Computed values

Q: What does r2SCAN give for cubic indium(III) arsenide in F-43m (under a constant hydrostatic pressure of 8 GPa, in tension along [100], other stresses relaxed, stress and strain counted from the hydrostatic state)?
A: The separation of the indium–arsenic neighbours most extended by the load at 12.5% applied tensile strain is 2.588 Å, the separation of the indium–arsenic neighbours most extended by the load at 15% applied tensile strain is 2.600 Å and the separation of the indium–arsenic neighbours most extended by the load at 17.5% applied tensile strain is 2.613 Å.